## Al1 Pd1 Sr2 in R3m
LDA results
D(E) averaged from about 0.2 eV below to about 0.2 eV above E_F: 0.797 states/eV per atom
mean magnitude of the group velocity on the Fermi surface: 4.169 10⁵ m/s
second-order elastic constant C11: 48.57 GPa
second-order elastic constant C12: 40.47 GPa
second-order elastic constant C13: 19.97 GPa
second-order elastic constant C33: 29.54 GPa

## Cs1 F6 Ir1 in R-3m, uniaxial strain ε = +1.5% along [0001]
r2SCAN results
magnetic moment per atom: 0.25 Bohr magnetons per atom

## H6 Pd1 Rb2 in Fm-3m
LDA results
modulus of rigidity (Hill average): 7.83 GPa
polycrystalline Young's modulus (Hill): 20.59 GPa
second-order elastic constant C11: 28.24 GPa
second-order elastic constant C12: 13.73 GPa
second-order elastic constant C44: 8.23 GPa

## ordered AlP0.5As0.5 in R3m, -2.4% (10-10) biaxial strain, out-of-plane dimension fixed
HSE06 results
calculated E_gap: 1.84 eV